Simulation summary

In4GaP2Sb3 in R3m, biaxially strained by +2% in the (0001) plane / PBEsol / softest optical mode frequency at q = 0 (negative if unstable) 27.29 cm^-1